{"compound": "gas-phase ligand transfer Ti(CH3CH(CH3)O)4 + Si2H6 -> TiH(CH3CH(CH3)O)3 + CH3CH(CH3)OSiH2SiH3", "method": "r2SCAN-D4//ωB97X-D3(BJ)", "remark": "not checked against measurements; the saddle lies below the separated products", "enthalpic barrier at 298 K from infinitely separated reactants along the singlet reaction path [kJ/mol]": 43.8}
{"compound": "amorphous InGaZnO_x (In/Ga/Zn molar ratio 5/1/6)", "system": "O atom (bonded to 2 In and 2 Zn; 2.84 Å from the defect) at interstitial H (charge +1; as a hydroxyl; nearest metals Zn at 2.4 Å, In at 2.5 Å, In at 2.6 Å, In at 2.7 Å and In at 3.0 Å)", "method": "DFT (r2SCAN)", "remark": "such values missed their lab check; a learned potential made the glass; the structure isn't a minimum in HSE06", "¹⁷O quadrupole coupling C_Q (eQV_zz/h) [MHz]": 1.70, "asymmetry ηQ of the quadrupole coupling tensor": 0.19}
{"compound": "GaAl7N8", "space_group": "Cm", "system": "platinum replacing gallium (PtGa), chemically ordered alloy", "method": "DFT (r2SCAN)", "remark": "the spin is unsure", "no. of unpaired electrons for defect charge +3": 0.0, "no. of unpaired electrons for defect charge +2": 1, "no. of unpaired electrons for defect charge +1": 2, "no. of unpaired electrons for defect charge 0": 3, "no. of unpaired electrons for defect charge -1": 2, "no. of unpaired electrons for defect charge -2": 1}
{"compound": "an O vacancy with added N near the interface of amorphous Al2O3 on ZnO(11-20)", "system": "0.5 Å into the ZnO from interface 1", "method": "hybrid DFT (HSE06)", "remark": "one site in one model; not checked against measurements", "N binding energy at fixed charge state q = +2 (free-atom reference, positive = bound) [eV]": 1.94, "N binding energy at fixed charge state q = +1 (free-atom reference, positive = bound) [eV]": 3.49, "N binding energy at fixed charge state q = 0 (free-atom reference, positive = bound) [eV]": 4.41, "E_bind(N) (isolated-atom reference, exothermic positive, EF at midgap of ZnO) [eV]": 2.91, "N binding energy Eb (free-atom reference, positive if bound, EF at the ZnO CBM) [eV]": 5.90}
{"compound": "CoAl", "space_group": "Pm-3m", "system": "free-standing [110] NW (diameter 1.74 nm), 84-atom Al42Co42 repeat unit, axial transport at 300 K", "method": "DFT (PBEsol)", "remark": "not checked against measurements", "ballistic Landauer conductance [G₀]": 8.79, "Sharvin conductance per unit cross section GSh/A [×10¹⁵ S/m²]": 0.288, "area-normalized ballistic conductance relative to bulk": 0.660, "(σ/τ)/(σ/τ)_bulk at equal constant τ": 0.214, "majority-spin ballistic conductance fraction G_maj/(G_maj + G_min) [%]": 51}
{"compound": "4H-SiC", "system": "interstitial silicon (Si_i), 4H polytype, charge +1, spin 1/2, about C1 symmetry, nucleus: Si with 3 C at 1.84 to 1.86 Å and 6 Si at 2.31 to 2.36 Å, part of the defect, 2.36 Å from the atom with the most spin", "method": "r2SCAN on HSE06 geometries", "remark": "this charge is never the stable one; probably depends on the cell's size; sensitive to the k-mesh", "spin density integrated over the atom's Voronoi cell [electrons]": 0.041}
{"compound": "amorphous InGaZnO_x (In/Ga/Zn molar ratio 4/2/3)", "system": "In atom (neighbours O at 2.07, 2.16, 2.19, 2.25 and 2.32 Å; nearest metal Ga at 2.97 Å; 2.25 Å from the defect) at an O vacancy holding one H (charge 0; as H on metal; the missing O was bonded to 2 In and 2 Zn; nearest metals In at 1.9 Å, Zn at 2.2 Å, In at 2.3 Å, Zn at 2.3 Å and In at 3.3 Å)", "method": "HSE06 on r2SCAN geometries", "remark": "a learned potential made the glass; this form is never the stable one in HSE06", "site-projected s spin magnetisation (PAW sphere) [electrons]": 0.038, "np↑ − np↓ within the atomic PAW sphere [electrons]": 0.032, "nd↑ − nd↓ in the atom's PAW sphere [electrons]": 0.008}
{"compound": "clean (111) surface of copper", "system": "one impact of a neutral 50 eV Ar atom, θi = 0° from the normal, aim point 0.1 Å off the topmost Cu, impact parameter b = 0.10 Å (top Cu) and 1.36 Å (Cu, 2.1 Å deep), T_slab = 0 K", "method": "r2SCAN molecular dynamics", "remark": "one trajectory, not a mean", "kinetic energy of all atoms neither sputtered nor reflected at the end of the run (531 fs) [eV]": 5.89, "change in potential energy ΔU at the end of the trajectory, t = 531 fs [eV]": 10.97, "cumulative energy removed by heat-bath damping at the end of the run (t = 531 fs) [eV]": 28.03}
{"compound": "gaseous Ni(CO)3(SMe2)", "system": "name: tricarbonyl(dimethyl sulfide)nickel", "method": "G0W0@ωB97X-D3(BJ)//ωB97X-D3(BJ)", "remark": "not checked against measurements", "electron binding energy of occupied level 7, numbered downward from the highest with degenerate levels taken together [eV]": 13.5, "electron binding energy of occupied level 8, numbered downward from the highest with degenerate levels taken together [eV]": 14.3, "electron binding energy of occupied level 9, numbered downward from the highest with degenerate levels taken together [eV]": 14.9, "electron binding energy of occupied level 10, numbered downward from the highest with degenerate levels taken together [eV]": 15.2, "electron binding energy of occupied level 11, numbered downward from the highest with degenerate levels taken together [eV]": 15.5, "electron binding energy of occupied level 12, numbered downward from the highest with degenerate levels taken together [eV]": 15.5}
{"compound": "baddeleyite-type HfO2", "system": "palladium replacing hafnium (PdHf), charge -1, spin 1/2, about C1 symmetry, nucleus: O with 1 Pd at 1.97 Å and 2 Hf at 2.05 to 2.07 Å, 1.97 Å from the atom with the most spin", "method": "DD-PBE0 on HSE06 geometries", "a_iso(¹⁷O) [MHz]": -9.39, "electron–nuclear dipolar coupling constant T for ¹⁷O (A∥ = A_iso + 2T) [MHz]": -3.39, "¹⁷O NQCC [MHz]": -6.60, "spin density integrated over the atom's Voronoi cell [electrons]": 0.015}
{"compound": "atomic hydrogen on Pt(111)", "system": "adsorbate density 10.6 H nm⁻² (5/cell), lowest-energy position of the weakest-bound atom, remaining adsorbates on the surface", "method": "rev-vdW-DF2", "height of the hydrogen atom over the uppermost atoms of the pristine surface [angstrom]": 1.64, "nearest-neighbor H–Pt distance [angstrom]": 1.57, "distance between H and its nearest H neighbour in the adsorbed layer [angstrom]": 3.30, "Bader net atomic charge Q(H) [e]": 0.04}
{"compound": "a bilayer of α-In2Se3-type In2S3 (fourfold side up) on α-In2Se3-type In2S3 (fourfold side down) in AbBcA BaCcB stacking", "system": "under a vertical pressure of 1 GPa, sites lettered from the bottom, anions in capitals", "method": "DFT-LDA", "remark": "not checked against measurements; a layer's own planes slip at some shifts, so it may keep its form only by symmetry", "valence band maximum with respect to the top-surface vacuum level [eV]": -5.360, "conduction-band minimum (CBM) measured from the upper-surface vacuum level [eV]": -4.595}
{"compound": "ZB InP", "system": "sulfur–vacancy complex (SP–VIn), charge 0, spin 1, about Cs symmetry, nucleus: In with 4 P at 2.54 to 2.57 Å, 2.56 Å from the atom with the most spin, mean of 2 alike", "method": "DD-PBE0 on HSE06 geometries", "remark": "the ground state is unsure", "spin density integrated over the atom's Voronoi cell [electrons]": 0.004}
{"compound": "gas-phase protolytic ligand exchange between ZrF4 and CH3CH(CH3)OH forming Zr(CH3CH(CH3)O)F3 and HF", "method": "transition-state theory with Eckart tunneling on ωB97M-V//ωB97X-D3(BJ)", "remark": "this method missed its lab check on rates; overstated, as the saddle lies below the reactants", "log10 rate constant (cm3 molecule-1 s-1, 100 °C, high-P limit)": -14.1, "log10 rate constant (cm3 molecule-1 s-1, 200 °C, high-P limit)": -14.2, "log10 rate constant (cm3 molecule-1 s-1, 300 °C, high-P limit)": -14.4, "log10 rate constant (cm3 molecule-1 s-1, 400 °C, high-P limit)": -14.5}
{"compound": "amorphous SiO2 surface with 4.1 OH groups per nm²", "system": "band of the O-H stretch of hydrogen-bonded OH bonded to Si (the lower in wavenumber of 2 such; one mode per cell) at the reacting site before the step O-H* + O-MoCl4* → (O)2MoCl3* + HCl (earlier: MoCl5 binds at O-H and loses Cl as HCl), slab model with a cell area of 1.5 nm²", "method": "rev-vdW-DF2", "remark": "one small patch, and a learned potential made the glass", "avg. bond length (stretching bonds) [angstrom]": 0.985}
{"compound": "hexagonal La2O3", "space_group": "P-3m1", "system": "calcium interstitial defect (Ca_i), at the energy minimum of the migration path", "method": "DFT (r2SCAN)", "remark": "not checked against measurements", "trace of the relaxation volume tensor for q = +2, EF at the VBM [Å^3]": 15.2, "trace of the relaxation volume tensor for q = +2, EF at the CBM [Å^3]": 15.8}